harmonic transition-state theory on optB88-vdW//rev-vdW-DF2 run on MoO* → Mo* + O* on hexagonal MoSi2(10-11) (Si-terminated) (remark: the same calculation in rev-vdW-DF2 missed its lab check on barriers; the saddle has no imaginary mode on a rigid slab; the barrier may be far too high, as the path may not begin at the reactant's lowest pose) finished: base-10 logarithm of the forward reaction rate constant in s⁻¹ at 200 °C = 2.9, base-10 logarithm of the forward reaction rate constant in s⁻¹ at 300 °C = 4.6, base-10 logarithm of the forward reaction rate constant in s⁻¹ at 400 °C = 5.8, log10 of the reverse rate constant in s⁻¹ at 300 °C, per site at unit coverages = 8.6
harmonic transition-state theory on RPBE//rev-vdW-DF2 run on the reaction MoO2(CH3)I* → MoO2I* + CH3* on Mo(110) (remark: the barrier may be too low, as DFT didn't follow the whole path) finished: base-10 logarithm of the forward reaction rate constant in s⁻¹ at 200 °C = 9.9, base-10 logarithm of the forward reaction rate constant in s⁻¹ at 300 °C = 10.5, base-10 logarithm of the forward reaction rate constant in s⁻¹ at 400 °C = 10.9
harmonic transition-state theory on RPBE//rev-vdW-DF2 run on elementary step Ni(CO)4* → Ni(CO)3* + CO* on the Ni/Si termination of NiSi(111) in the presence of 2.6 preadsorbed Si atoms/nm², 1.16 nm² cell (remark: only an estimate, as no saddle converged; may be too fast, as any rise to the separated fragments isn't counted; the reactant is unbound in this method, so this means little) finished: base-10 logarithm of the forward reaction rate constant in s⁻¹ at 200 °C = 0.0, base-10 logarithm of the forward reaction rate constant in s⁻¹ at 300 °C = 2.0, base-10 logarithm of the forward reaction rate constant in s⁻¹ at 400 °C = 3.5
harmonic transition-state theory on rev-vdW-DF2 run on the reaction Ir(C2H4)2(Cp)* → Ir(C2H4)(Cp)* + C2H4* on Ir(111) (remark: this method missed its lab check on barriers; only an estimate, as no saddle converged) finished: base-10 logarithm of the forward reaction rate constant in s⁻¹ at 200 °C = 3.1, base-10 logarithm of the forward reaction rate constant in s⁻¹ at 300 °C = 5.2, base-10 logarithm of the forward reaction rate constant in s⁻¹ at 400 °C = 6.7, log10 of the reverse rate constant in s⁻¹ at 300 °C, per site at unit coverages = -17.4, base-10 logarithm of the reactive sticking coefficient at 300 °C = -4.2
harmonic transition-state theory on RPBE//rev-vdW-DF2 run on reaction Ni(iPr-amd)2* → Ni(CH3CH(CH2)NC(CH3)NCH(CH3)CH3)(iPr-amd)* + H* on Al/Ni-terminated NiAl(110) precovered with 2.4 CH3 per nm², 1.64 nm² cell, iPr-amd: N,N'-diisopropylacetamidinate (remark: may be too fast, as any rise to the separated fragments isn't counted; the reactant is unbound in this method, so this means little) finished: base-10 logarithm of the forward reaction rate constant in s⁻¹ at 200 °C = -1.1, base-10 logarithm of the forward reaction rate constant in s⁻¹ at 300 °C = 1.4, base-10 logarithm of the forward reaction rate constant in s⁻¹ at 400 °C = 3.1
harmonic transition-state theory on rev-vdW-DF2 run on the reaction SiCl3I* → SiCl2I* + Cl* on Si-terminated PtSi(011) (axes b < a < c) (remark: this method missed its lab check on barriers; further bonds break past the saddle) finished: base-10 logarithm of the forward reaction rate constant in s⁻¹ at 200 °C = 9.2, base-10 logarithm of the forward reaction rate constant in s⁻¹ at 300 °C = 9.9, base-10 logarithm of the forward reaction rate constant in s⁻¹ at 400 °C = 10.4, log10 of the reverse rate constant in s⁻¹ at 300 °C, per site at unit coverages = -3.6, base-10 logarithm of the reactive sticking coefficient at 300 °C = -3.1
harmonic transition-state theory on rev-vdW-DF2 run on loss of one H atom from adsorbed CHNH to the Ni(111) surface, leaving CNH* and H* (remark: this method missed its lab check on barriers) finished: base-10 logarithm of the forward reaction rate constant in s⁻¹ at 200 °C = 6.7, base-10 logarithm of the forward reaction rate constant in s⁻¹ at 300 °C = 8.0, base-10 logarithm of the forward reaction rate constant in s⁻¹ at 400 °C = 8.9, log10 of the reverse rate constant in s⁻¹ at 300 °C, per site at unit coverages = 3.9
harmonic transition-state theory on optB88-vdW//rev-vdW-DF2 run on the reaction Co(iPr-amd)2* + O* → Co(iPr-amd)* + CH3CH(CH3)NC(CH3)(O)NCH(CH3)CH3* on Co(0001), iPr-amd: N,N'-diisopropylacetamidinate (remark: the same calculation in rev-vdW-DF2 missed its lab check on barriers; the barrier may be far too high, as the path may not begin at the reactant's lowest pose; only an estimate, as no saddle converged) finished: log10 k_fwd (s⁻¹ per site, unit coverages) at 200 °C = -21.5, log10 k_fwd (s⁻¹ per site, unit coverages) at 300 °C = -15.9, log10 k_fwd (s⁻¹ per site, unit coverages) at 400 °C = -11.9, log10 of the reverse rate constant in s⁻¹ at 300 °C, per site at unit coverages = -5.8
harmonic transition-state theory on RPBE//rev-vdW-DF2 run on the reaction Al(N(CH3)2)2I* → Al(N(CH3)2)I* + N(CH3)2* on Al-terminated γ-TiAl(110) finished: base-10 logarithm of the forward reaction rate constant in s⁻¹ at 200 °C = 5.7, base-10 logarithm of the forward reaction rate constant in s⁻¹ at 300 °C = 7.0, base-10 logarithm of the forward reaction rate constant in s⁻¹ at 400 °C = 7.9, log10 of the reverse rate constant in s⁻¹ at 300 °C, per site at unit coverages = 5.3, base-10 logarithm of the reactive sticking coefficient at 300 °C = -1.6
harmonic transition-state theory on optB88-vdW//rev-vdW-DF2 run on the reaction TiCpCl3* + SiCl3* → TiCpCl2* + SiCl4* on Si-terminated TiSi(210) (axes b < c < a) (remark: the same calculation in rev-vdW-DF2 missed its lab check on barriers) finished: log10 k_fwd (s⁻¹ per site, unit coverages) at 200 °C = -0.4, log10 k_fwd (s⁻¹ per site, unit coverages) at 300 °C = 2.1, log10 k_fwd (s⁻¹ per site, unit coverages) at 400 °C = 3.8, log10 of the reverse rate constant in s⁻¹ at 300 °C, per site at unit coverages = 13.1
harmonic transition-state theory on rev-vdW-DF2 run on Al(N(CH3)2)3F* → Al(N(CH3)2)3* + F* on the Al-terminated RuAl(100) surface (remark: this method missed its lab check on barriers) finished: base-10 logarithm of the forward reaction rate constant in s⁻¹ at 200 °C = 8.3, base-10 logarithm of the forward reaction rate constant in s⁻¹ at 300 °C = 9.3, base-10 logarithm of the forward reaction rate constant in s⁻¹ at 400 °C = 9.9, log10 of the reverse rate constant in s⁻¹ at 300 °C, per site at unit coverages = 9.6
harmonic transition-state theory on r2SCAN+rVV10//rev-vdW-DF2 run on the reaction Ru(cymene)(tmm)* → Ru(CH2C(CH)CH2)(cymene)* + H* on Ru(0001), cymene: p-cymene, tmm: trimethylenemethane (remark: the same calculation in rev-vdW-DF2 missed its lab check on barriers; the path may rise further; only an estimate, as no saddle converged) finished: base-10 logarithm of the forward reaction rate constant in s⁻¹ at 200 °C = 6.0, base-10 logarithm of the forward reaction rate constant in s⁻¹ at 300 °C = 7.1, base-10 logarithm of the forward reaction rate constant in s⁻¹ at 400 °C = 7.8, log10 of the reverse rate constant in s⁻¹ at 300 °C, per site at unit coverages = -19.7, base-10 logarithm of the reactive sticking coefficient at 300 °C = 0.0
harmonic transition-state theory on r2SCAN+rVV10//rev-vdW-DF2 run on reaction RhCp(CO)2* → Rh(CO)2* + (Cp)* on Rh(111) precovered with 5.7 NH per nm², 1.57 nm² cell (remark: the same calculation in rev-vdW-DF2 missed its lab check on clean surfaces' barriers; the barrier may be too high, as the path starts above the reactants' lowest state; DFT didn't follow the whole path; the slab's lower magnetic state isn't used; may be too fast, as any rise to the separated fragments isn't counted) finished: base-10 logarithm of the forward reaction rate constant in s⁻¹ at 200 °C = 2.7, base-10 logarithm of the forward reaction rate constant in s⁻¹ at 300 °C = 4.4, base-10 logarithm of the forward reaction rate constant in s⁻¹ at 400 °C = 5.7, log10(reaction probability per collision from the gas) at 300 °C, site blocking by the layer ignored = 0.0
harmonic transition-state theory on rev-vdW-DF2 run on MoO2N* dissociation to MoO2* and N* on β-Mo2N(001) (Mo/N termination) (remark: this method missed its lab check on barriers) finished: base-10 logarithm of the forward reaction rate constant in s⁻¹ at 200 °C = 4.0, base-10 logarithm of the forward reaction rate constant in s⁻¹ at 300 °C = 5.6, base-10 logarithm of the forward reaction rate constant in s⁻¹ at 400 °C = 6.7, log10 of the reverse rate constant in s⁻¹ at 300 °C, per site at unit coverages = 0.9
harmonic transition-state theory on RPBE//rev-vdW-DF2 run on the reaction CH3C* → CH2C* + H* on Si-terminated C49-TiSi2(021) (axes a < c < b) finished: base-10 logarithm of the forward reaction rate constant in s⁻¹ at 200 °C = -0.2, base-10 logarithm of the forward reaction rate constant in s⁻¹ at 300 °C = 1.9, base-10 logarithm of the forward reaction rate constant in s⁻¹ at 400 °C = 3.4, log10 of the reverse rate constant in s⁻¹ at 300 °C, per site at unit coverages = 5.8
harmonic transition-state theory on RPBE//rev-vdW-DF2 run on reaction Al(iPr-amd)(C2H5)2* → Al(iPr-amd)(C2H5)* + C2H5* on Al-terminated θ-CuAl2(001), iPr-amd: N,N'-diisopropylacetamidinate (remark: the reactant is unbound in this method, so this means little) finished: base-10 logarithm of the forward reaction rate constant in s⁻¹ at 200 °C = 4.2, base-10 logarithm of the forward reaction rate constant in s⁻¹ at 300 °C = 5.7, base-10 logarithm of the forward reaction rate constant in s⁻¹ at 400 °C = 6.7
harmonic transition-state theory on rev-vdW-DF2 run on the reaction Al(CH3)2Cl* + TaCl5* → Al(CH3)2Cl2* + TaCl4* on Al-terminated Al3Ta(110) (remark: this method missed its lab check on barriers; further bonds break past the saddle) finished: log10 k_fwd (s⁻¹ per site, unit coverages) at 200 °C = 7.7, log10 k_fwd (s⁻¹ per site, unit coverages) at 300 °C = 8.6, log10 k_fwd (s⁻¹ per site, unit coverages) at 400 °C = 9.3
harmonic transition-state theory on r2SCAN+rVV10//rev-vdW-DF2 run on CH2C* → CHC* + H* on Co/Si-terminated CoSi2(110) (remark: the same calculation in rev-vdW-DF2 missed its lab check on barriers) finished: base-10 logarithm of the forward reaction rate constant in s⁻¹ at 200 °C = 4.2, base-10 logarithm of the forward reaction rate constant in s⁻¹ at 300 °C = 5.8, base-10 logarithm of the forward reaction rate constant in s⁻¹ at 400 °C = 6.9, log10 of the reverse rate constant in s⁻¹ at 300 °C, per site at unit coverages = 5.8
harmonic transition-state theory on r2SCAN+rVV10//rev-vdW-DF2 run on cleavage of CHCHC* into CHC* and CH* on δ-Ni2Si(100) terminated by Ni (axis convention b < a < c) (remark: the same calculation in rev-vdW-DF2 missed its lab check on barriers) finished: base-10 logarithm of the forward reaction rate constant in s⁻¹ at 200 °C = -6.6, base-10 logarithm of the forward reaction rate constant in s⁻¹ at 300 °C = -3.0, base-10 logarithm of the forward reaction rate constant in s⁻¹ at 400 °C = -0.5, log10 of the reverse rate constant in s⁻¹ at 300 °C, per site at unit coverages = 5.8
harmonic transition-state theory on optB88-vdW//rev-vdW-DF2 run on N(CH3)3 loss from AlH2(N(CH3)3)* to give AlH2* + N(CH3)3* on Al3Ti(110) (Al-terminated) (remark: the same calculation in rev-vdW-DF2 missed its lab check on barriers) finished: base-10 logarithm of the forward reaction rate constant in s⁻¹ at 200 °C = 7.8, base-10 logarithm of the forward reaction rate constant in s⁻¹ at 300 °C = 8.8, base-10 logarithm of the forward reaction rate constant in s⁻¹ at 400 °C = 9.5, log10 of the reverse rate constant in s⁻¹ at 300 °C, per site at unit coverages = 8.7
harmonic transition-state theory on rev-vdW-DF2 run on elementary step *CH3NH2 → *CH3NH + *H over Sc/Si-terminated ScSi(010) (lattice parameters ordered c < a < b) (remark: this method missed its lab check on barriers; the program warned about an electronic state) finished: base-10 logarithm of the forward reaction rate constant in s⁻¹ at 200 °C = 3.9, base-10 logarithm of the forward reaction rate constant in s⁻¹ at 300 °C = 5.3, base-10 logarithm of the forward reaction rate constant in s⁻¹ at 400 °C = 6.3
harmonic transition-state theory on rev-vdW-DF2 run on SiCl2F* → SiCl2* + F* on the Si-terminated NiSi2(111) surface (remark: this method missed its lab check on barriers) finished: base-10 logarithm of the forward reaction rate constant in s⁻¹ at 200 °C = 1.5, base-10 logarithm of the forward reaction rate constant in s⁻¹ at 300 °C = 3.5, base-10 logarithm of the forward reaction rate constant in s⁻¹ at 400 °C = 4.8, log10 of the reverse rate constant in s⁻¹ at 300 °C, per site at unit coverages = 4.6
harmonic transition-state theory on RPBE//rev-vdW-DF2 run on P2* ⟶ 2 P* on Mo3Si(110) with Si termination (remark: a bond is so stretched that an adsorbate may be little more than its pieces) finished: base-10 logarithm of the forward reaction rate constant in s⁻¹ at 200 °C = 9.8, base-10 logarithm of the forward reaction rate constant in s⁻¹ at 300 °C = 10.3, base-10 logarithm of the forward reaction rate constant in s⁻¹ at 400 °C = 10.7
harmonic transition-state theory on optB88-vdW//rev-vdW-DF2 run on AlH2F* → AlHF* + H* on Al/Co-terminated CoAl(110) (remark: the same calculation in rev-vdW-DF2 missed its lab check on barriers) finished: base-10 logarithm of the forward reaction rate constant in s⁻¹ at 200 °C = 13.0, base-10 logarithm of the forward reaction rate constant in s⁻¹ at 300 °C = 13.1, base-10 logarithm of the forward reaction rate constant in s⁻¹ at 400 °C = 13.1, log10 of the reverse rate constant in s⁻¹ at 300 °C, per site at unit coverages = 11.6, base-10 logarithm of the reactive sticking coefficient at 300 °C = 0.0
harmonic transition-state theory on optB88-vdW//rev-vdW-DF2 run on decomposition of adsorbed CH2NH2 to adsorbed CH2 and adsorbed NH2 on Hf/N-terminated HfN(100) (remark: the same calculation in rev-vdW-DF2 missed its lab check on barriers; the program warned about an electronic state) finished: base-10 logarithm of the forward reaction rate constant in s⁻¹ at 200 °C = 4.7, base-10 logarithm of the forward reaction rate constant in s⁻¹ at 300 °C = 6.4, base-10 logarithm of the forward reaction rate constant in s⁻¹ at 400 °C = 7.6, log10 of the reverse rate constant in s⁻¹ at 300 °C, per site at unit coverages = 2.8
harmonic transition-state theory on RPBE//rev-vdW-DF2 run on the reaction Al(N(CH3)2)2F* → Al(N(CH3)2)2* + F* on Al/Rh-terminated RhAl(110) finished: base-10 logarithm of the forward reaction rate constant in s⁻¹ at 200 °C = 6.2, base-10 logarithm of the forward reaction rate constant in s⁻¹ at 300 °C = 7.6, base-10 logarithm of the forward reaction rate constant in s⁻¹ at 400 °C = 8.5, log10 of the reverse rate constant in s⁻¹ at 300 °C, per site at unit coverages = 12.6, base-10 logarithm of the reactive sticking coefficient at 300 °C = -2.2
harmonic transition-state theory on optB88-vdW//rev-vdW-DF2 run on surface decomposition of SiH3I* to SiH3* + I* on the Si termination of tetragonal-phase WSi2(112) (remark: the same calculation in rev-vdW-DF2 missed its lab check on barriers) finished: base-10 logarithm of the forward reaction rate constant in s⁻¹ at 200 °C = 10.5, base-10 logarithm of the forward reaction rate constant in s⁻¹ at 300 °C = 10.7, base-10 logarithm of the forward reaction rate constant in s⁻¹ at 400 °C = 10.9, log10 of the reverse rate constant in s⁻¹ at 300 °C, per site at unit coverages = -0.9, base-10 logarithm of the reactive sticking coefficient at 300 °C = -0.6
harmonic transition-state theory on RPBE//rev-vdW-DF2 run on on-surface decomposition Al(N(CH3)3)* → Al* + N(CH3)3* over Al/Ir-terminated IrAl(110) finished: base-10 logarithm of the forward reaction rate constant in s⁻¹ at 200 °C = 1.8, base-10 logarithm of the forward reaction rate constant in s⁻¹ at 300 °C = 3.9, base-10 logarithm of the forward reaction rate constant in s⁻¹ at 400 °C = 5.3, log10 of the reverse rate constant in s⁻¹ at 300 °C, per site at unit coverages = 11.1
harmonic transition-state theory on RPBE//rev-vdW-DF2 run on reaction Ru(Me-amd)(CO)* → Ru(Me-amd)* + CO* on Ru/Si-terminated CsCl-type RuSi(110), Me-amd: N,N'-dimethylacetamidinate finished: base-10 logarithm of the forward reaction rate constant in s⁻¹ at 200 °C = 1.3, base-10 logarithm of the forward reaction rate constant in s⁻¹ at 300 °C = 3.3, base-10 logarithm of the forward reaction rate constant in s⁻¹ at 400 °C = 4.6, log10 of the reverse rate constant in s⁻¹ at 300 °C, per site at unit coverages = 3.7
harmonic transition-state theory on rev-vdW-DF2 run on *CCCCC → *CCCC + *C on RhSi(011) (MnP type, Si-terminated, cell axes b < a < c) (remark: this method missed its lab check on barriers) finished: base-10 logarithm of the forward reaction rate constant in s⁻¹ at 200 °C = -6.9, base-10 logarithm of the forward reaction rate constant in s⁻¹ at 300 °C = -3.3, base-10 logarithm of the forward reaction rate constant in s⁻¹ at 400 °C = -0.8, log10 of the reverse rate constant in s⁻¹ at 300 °C, per site at unit coverages = 3.7
harmonic transition-state theory on RPBE//rev-vdW-DF2 run on the reaction cod* → cyclo[CCH2CH2CHCHCH2CH2CH]* + H* on Si-terminated IrSi(011) (axes b < a < c), cod: 1,5-cyclooctadiene finished: base-10 logarithm of the forward reaction rate constant in s⁻¹ at 200 °C = 3.1, base-10 logarithm of the forward reaction rate constant in s⁻¹ at 300 °C = 4.9, base-10 logarithm of the forward reaction rate constant in s⁻¹ at 400 °C = 6.2, log10 of the reverse rate constant in s⁻¹ at 300 °C, per site at unit coverages = 7.9, base-10 logarithm of the reactive sticking coefficient at 300 °C = -15.0